Simulation summary

Calculations on the ligand transfer O* + PCl3 → O-PCl2* + Cl*, which hands Cl to a top Zr atom (originally bonded to 6 O) on bare monoclinic ZrO2(-111) (1.33 nm² cell) with r²SCAN+rVV10 yield a change in zero-point energy on adsorption, before reaction of 0.02 eV.